tetragonal (P4mm) PbTiO3(001) sandwiched between RuO2-terminated SrRuO3(001) electrodes under short-circuit conditions, 17 cation planes thick, ending in PbO, cubic perovskite SrRuO3 strained to fit the film, abrupt single-domain model, with La in place of all the outermost cations at its top interface, polarized away from the top interface
functional: spin-polarized r2SCAN+rVV10 on geometries relaxed without spin
remark: the same calculation in HSE06 missed its lab check; sensitive to spin; carriers spilled into the film in r2SCAN+rVV10, so barriers and fields reflect a pinned band edge, not the interface
Schottky barrier for electrons ΦBn (P away from the contact): 0.63 eV
Φn (P pointing toward the interface): -0.11 eV
hole injection barrier at the electrode from which the polarization points away: 1.39 eV
hole injection barrier at the electrode to which the polarization points: 2.13 eV

metal-ferroelectric-metal stack of (001)-oriented P4mm PbZr0.5Ti0.5O3 and Ag(001) electrodes at zero bias, 16 cation planes thick, ending in (Zr,Ti)O2 below and PbO above, ordered alloy, fcc Ag strained to fit the film, single domain, polarized away from the top interface
functional: RPBE on r2SCAN+rVV10 geometries
remark: the same calculation in HSE06 missed its lab check; an interface reacted; a band edge may be pinned at the Fermi level
Schottky barrier for electrons ΦBn (P away from the contact): 1.41 eV
Φn (P pointing toward the interface): 0.19 eV
hole injection barrier at the electrode from which the polarization points away: 1.09 eV
hole injection barrier at the electrode to which the polarization points: 2.31 eV

ferroelectric o-phase (Pca21) Hf0.5Zr0.5O2 (001) layer between two grounded Ta-terminated TaN (111) contacts, 8 cation planes thick, ordered alloy, rock-salt TaN strained to fit the film, abrupt single-domain model, polarization counted from cubic fluorite, with 1 O added for each outermost cation at its top interface, polarized toward the top interface
functional: r2SCAN+rVV10
remark: the same calculation in HSE06 missed its lab check; an electrode reconstructed
Schottky barrier for electrons ΦBn (P away from the contact): 1.02 eV
Φn (P pointing toward the interface): 0.70 eV
hole injection barrier at the electrode from which the polarization points away: 3.60 eV
hole injection barrier at the electrode to which the polarization points: 3.93 eV

a shorted capacitor of polar (Pca21) Hf0.5Zr0.5O2 (001) between RuAl(110) electrodes, 8 cation planes thick, ordered alloy, CsCl-type RuAl strained to fit the film, abrupt single-domain model, polarization counted from cubic fluorite, with 1/2 F added for each outermost cation at its top interface, polarized away from the top interface
functional: LDA on r2SCAN+rVV10 geometries
remark: the same calculation in HSE06 missed its lab check
Schottky barrier for electrons ΦBn (P away from the contact): 1.25 eV
Φn (P pointing toward the interface): 1.42 eV
hole injection barrier at the electrode from which the polarization points away: 2.74 eV
hole injection barrier at the electrode to which the polarization points: 2.58 eV

shorted capacitor of polar (Pca21) Hf0.5Zr0.5O2 (001) on Ti-ended TiN(111) and under Ir(111), 8 cation planes thick, ordered alloy, rock-salt TiN and fcc Ir strained to fit the film, abrupt single-domain model, polarization counted from cubic fluorite, polarized toward the top interface
functional: r2SCAN+rVV10
remark: the same calculation in HSE06 missed its lab check; the top electrode is strained by up to 6.9%
Schottky barrier for electrons ΦBn (P away from the contact): 1.16 eV
Φn (P pointing toward the interface): 2.94 eV
hole injection barrier at the electrode from which the polarization points away: 3.50 eV
hole injection barrier at the electrode to which the polarization points: 1.71 eV

parallel-plate capacitor of wurtzite-type Al0.75Y0.25N(0001) with both Mo(110) plates grounded, 8 cation planes thick, ordered alloy with zigzag chains of the rarer cation, bcc Mo strained to fit the film, single domain
functional: PBEsol with a finer k-mesh on r2SCAN+rVV10 geometries
remark: the same calculation in HSE06 missed its lab check; the electrode is strained by up to 5.1%; an interface reacted
Schottky barrier for electrons ΦBn (P away from the contact): 0.58 eV
Φn (P pointing toward the interface): 1.26 eV
hole injection barrier at the electrode from which the polarization points away: 2.15 eV
hole injection barrier at the electrode to which the polarization points: 1.48 eV

a shorted capacitor of wurtzite Al0.67Sc0.33N (0001) between Mo(110) electrodes, 8 cation planes thick, ordered alloy with zigzag chains of the rarer cation, bcc Mo strained to fit the film, abrupt single-domain model, with 1/3 N removed for each outermost cation at its top interface, polarized away from the top interface
functional: TASK on r2SCAN+rVV10 geometries
remark: the same calculation in HSE06 missed its lab check
Schottky barrier for electrons ΦBn (P away from the contact): 1.12 eV
Φn (P pointing toward the interface): 1.82 eV
hole injection barrier at the electrode from which the polarization points away: 2.87 eV
hole injection barrier at the electrode to which the polarization points: 2.16 eV

shorted FeCAP made of (111)-oriented Pca21 Hf0.5Zr0.5O2 and Ru(0001) electrodes, 6 cation planes thick, ordered alloy, hcp Ru strained to fit the film, single domain, polarization counted from cubic fluorite, with Ga in place of all the outermost cations and 1/2 O removed for each outermost cation at its top interface, polarized toward the top interface
functional: PBEsol with a finer k-mesh on r2SCAN+rVV10 geometries
remark: the same calculation in HSE06 missed its lab check; an interface reacted
Schottky barrier for electrons ΦBn (P away from the contact): 1.60 eV
Φn (P pointing toward the interface): 2.38 eV
hole injection barrier at the electrode from which the polarization points away: 2.41 eV
hole injection barrier at the electrode to which the polarization points: 1.63 eV

shorted FeCAP made of (001)-oriented Pca21 ZrO2 and Pd(111) electrodes, 8 cation planes thick, fcc Pd strained to fit the film, abrupt single-domain model, polarization counted from cubic fluorite
functional: HSE06 band edges on the r2SCAN+rVV10 line-up
remark: this method missed its lab check; the electrode is strained by up to 5.9%
Schottky barrier for electrons ΦBn (P away from the contact): 2.56 eV
Φn (P pointing toward the interface): 3.24 eV
hole injection barrier at the electrode from which the polarization points away: 2.98 eV
hole injection barrier at the electrode to which the polarization points: 2.30 eV

short-circuited Rh(110)/HfO2(001)/Rh(110) capacitor with a monoclinic (P21/c) film, 8 cation planes thick, clamped to the polar phase's lattice, twofold axis a along the polar phase's long axis, fcc Rh strained to fit the film, abrupt single-domain model
functional: HSE06 band edges on the r2SCAN+rVV10 line-up
remark: this method missed its lab check
electron barrier height averaged over both interfaces: 2.12 eV
average p-type Schottky barrier height of the two interfaces: 3.63 eV

shorted FeCAP made of (001)-oriented Pca21 Hf0.5Zr0.5O2 and W(110) electrodes, 8 cation planes thick, ordered alloy, bcc W strained to fit the film, abrupt single-domain model, polarization counted from cubic fluorite, with Mo in place of all the outermost cations and 1 O added for each outermost cation at its top interface, polarized away from the top interface
functional: PBEsol on r2SCAN+rVV10 geometries
remark: the same calculation in HSE06 missed its lab check; sensitive to spin
Schottky barrier for electrons ΦBn (P away from the contact): 1.91 eV
Φn (P pointing toward the interface): 1.74 eV
hole injection barrier at the electrode from which the polarization points away: 2.16 eV
hole injection barrier at the electrode to which the polarization points: 2.32 eV

parallel-plate capacitor of wurtzite-type AlN(0001) with both Cr(111) plates grounded, 8 cation planes thick, bcc Cr strained to fit the film, abrupt single-domain model
functional: HSE06 band edges on the r2SCAN+rVV10 line-up
remark: this method missed its lab check; an electrode reconstructed
Schottky barrier for electrons ΦBn (P away from the contact): 2.32 eV
Φn (P pointing toward the interface): 2.73 eV
hole injection barrier at the electrode from which the polarization points away: 3.36 eV
hole injection barrier at the electrode to which the polarization points: 2.95 eV

a shorted capacitor of polar (Pca21) ZrO2 (001) on Ti-ended TiN(111) and under Mo(110), 8 cation planes thick, rock-salt TiN and bcc Mo strained to fit the film, abrupt single-domain model, polarization counted from cubic fluorite, polarized toward the top interface
functional: spin-polarized r2SCAN+rVV10 on geometries relaxed without spin
remark: the same calculation in HSE06 missed its lab check
Schottky barrier for electrons ΦBn (P away from the contact): 0.88 eV
Φn (P pointing toward the interface): 1.52 eV
hole injection barrier at the electrode from which the polarization points away: 3.54 eV
hole injection barrier at the electrode to which the polarization points: 2.90 eV

metal-ferroelectric-metal stack of (001)-oriented P4mm BaTiO3 and Pt(001) electrodes at zero bias, 17 cation planes thick, ending in TiO2, fcc Pt strained to fit the film, abrupt single-domain model, with Sn in place of all the outermost cations at its top interface, polarized toward the top interface
functional: r2SCAN+rVV10
remark: the same calculation in HSE06 missed its lab check
Schottky barrier for electrons ΦBn (P away from the contact): 0.50 eV
Φn (P pointing toward the interface): 1.64 eV
hole injection barrier at the electrode from which the polarization points away: 1.75 eV
hole injection barrier at the electrode to which the polarization points: 0.61 eV

a shorted capacitor of polar (Pca21) ZrO2 (001) between Ti-ended TiN(111) electrodes, 8 cation planes thick, rock-salt TiN strained to fit the film, abrupt single-domain model, polarization counted from cubic fluorite, with 1/2 F added for each outermost cation at its top interface, polarized away from the top interface
functional: PBEsol with a finer k-mesh on r2SCAN+rVV10 geometries
remark: the same calculation in HSE06 missed its lab check; a band edge is near the Fermi level in r2SCAN+rVV10, so carriers may spill into the film; electrons in the film probably pin an interface's barrier
Schottky barrier for electrons ΦBn (P away from the contact): 0.62 eV
Φn (P pointing toward the interface): 0.26 eV
hole injection barrier at the electrode from which the polarization points away: 3.25 eV
hole injection barrier at the electrode to which the polarization points: 3.61 eV

ferroelectric o-phase (Pca21) ZrO2 (001) layer between two grounded C-terminated TaC (111) contacts, 8 cation planes thick, rock-salt TaC strained to fit the film, abrupt single-domain model, polarization counted from cubic fluorite
functional: PBEsol on r2SCAN+rVV10 geometries
remark: the same calculation in HSE06 missed its lab check; an electrode reconstructed
Φn (P pointing toward the interface): 2.00 eV
hole injection barrier at the electrode to which the polarization points: 1.89 eV

a shorted capacitor of polar (Pca21) Hf0.5Zr0.5O2 (001) between Ti(0001) electrodes, 8 cation planes thick, ordered alloy, hcp Ti strained to fit the film, abrupt single-domain model, polarization counted from cubic fluorite
functional: LDA on r2SCAN+rVV10 geometries
remark: the same calculation in HSE06 missed its lab check; the film became distorted at an interface
Schottky barrier for electrons ΦBn (P away from the contact): 0.79 eV
Φn (P pointing toward the interface): 0.34 eV
hole injection barrier at the electrode from which the polarization points away: 3.17 eV
hole injection barrier at the electrode to which the polarization points: 3.61 eV

ferroelectric o-phase (Pca21) Hf0.5Zr0.5O2 (001) layer between two grounded Ti-terminated TiN (111) contacts, 8 cation planes thick, ordered alloy, rock-salt TiN strained to fit the film, abrupt single-domain model, polarization counted from cubic fluorite, with Hf in place of all the outermost cations at its top interface, polarized away from the top interface
functional: PBEsol on r2SCAN+rVV10 geometries
remark: the same calculation in HSE06 missed its lab check; the film became distorted at an interface
Schottky barrier for electrons ΦBn (P away from the contact): 0.69 eV
Φn (P pointing toward the interface): 0.32 eV
hole injection barrier at the electrode from which the polarization points away: 3.32 eV
hole injection barrier at the electrode to which the polarization points: 3.69 eV

ferroelectric o-phase (Pca21) Hf0.5Zr0.5O2 (001) layer between two grounded O-terminated IrO2 (100) contacts, 8 cation planes thick, ordered alloy, rutile IrO2 strained to fit the film, abrupt single-domain model, polarization counted from cubic fluorite, with 1 O removed for each outermost cation at its top interface, polarized toward the top interface
functional: PBEsol with a finer k-mesh on r2SCAN+rVV10 geometries
remark: the same calculation in HSE06 missed its lab check; some inner layers became tetragonal or distorted; an electrode reconstructed
Schottky barrier for electrons ΦBn (P away from the contact): 3.09 eV
Φn (P pointing toward the interface): 1.37 eV
hole injection barrier at the electrode from which the polarization points away: 0.95 eV
hole injection barrier at the electrode to which the polarization points: 2.67 eV

(0001)-oriented wurtzite Al0.67Sc0.33N sandwiched between bottom Mo(110) and top Al(111) in short circuit, 8 cation planes thick, ordered alloy with zigzag chains of the rarer cation, bcc Mo and fcc Al strained to fit the film, abrupt single-domain model, polarized away from the top interface
functional: RPBE on r2SCAN+rVV10 geometries
remark: the same calculation in HSE06 missed its lab check; an electrode reconstructed
Schottky barrier for electrons ΦBn (P away from the contact): 0.89 eV
Φn (P pointing toward the interface): 1.30 eV
hole injection barrier at the electrode from which the polarization points away: 2.18 eV
hole injection barrier at the electrode to which the polarization points: 1.76 eV

ferroelectric o-phase (Pca21) Hf0.5Zr0.5O2 (001) layer between two grounded O-terminated RuO2 (100) contacts, 8 cation planes thick, ordered alloy, rutile RuO2 strained to fit the film, abrupt single-domain model, polarization counted from cubic fluorite, with 1/2 O added and 1/2 H added for each outermost cation at its top interface, polarized away from the top interface
functional: HSE06 band edges on the r2SCAN+rVV10 line-up
remark: this method missed its lab check; sensitive to spin; the film became distorted at an interface
Schottky barrier for electrons ΦBn (P away from the contact): 4.28 eV
Φn (P pointing toward the interface): 2.62 eV
hole injection barrier at the electrode from which the polarization points away: 1.48 eV
hole injection barrier at the electrode to which the polarization points: 3.15 eV

FE Hf0.5Zr0.5O2(111) (Pca2_1) between (111)-oriented platinum plates with no voltage across them, 6 cation planes thick, ordered alloy, fcc Pt strained to fit the film, abrupt single-domain model, polarization counted from cubic fluorite, with Ta in place of all the outermost cations and 1/2 O added for each outermost cation at its top interface, polarized away from the top interface
functional: HSE06 band edges on the r2SCAN+rVV10 line-up
remark: this method missed its lab check; an electrode reconstructed
Schottky barrier for electrons ΦBn (P away from the contact): 2.19 eV
Φn (P pointing toward the interface): 2.77 eV
hole injection barrier at the electrode from which the polarization points away: 3.53 eV
hole injection barrier at the electrode to which the polarization points: 2.94 eV

a shorted capacitor of polar (Pca21) ZrO2 (001) between Mo(110) electrodes, 8 cation planes thick, bcc Mo strained to fit the film, abrupt single-domain model, polarization counted from cubic fluorite, with 1/2 H added for each outermost cation at its top interface, polarized toward the top interface
functional: r2SCAN+rVV10
remark: the same calculation in HSE06 missed its lab check
Schottky barrier for electrons ΦBn (P away from the contact): 1.42 eV
Φn (P pointing toward the interface): 1.32 eV
hole injection barrier at the electrode from which the polarization points away: 3.00 eV
hole injection barrier at the electrode to which the polarization points: 3.10 eV

metal-ferroelectric-metal stack of (001)-oriented P4mm PbZr0.5Ti0.5O3 and Cr(001) electrodes at zero bias, 16 cation planes thick, ending in (Zr,Ti)O2 below and PbO above, ordered alloy, bcc Cr strained to fit the film, abrupt single-domain model, polarized toward the top interface
functional: LDA on r2SCAN+rVV10 geometries
remark: the same calculation in HSE06 missed its lab check; sensitive to spin; a band edge may be pinned at the Fermi level
Schottky barrier for electrons ΦBn (P away from the contact): 0.32 eV
Φn (P pointing toward the interface): 0.20 eV
hole injection barrier at the electrode from which the polarization points away: 2.02 eV
hole injection barrier at the electrode to which the polarization points: 2.14 eV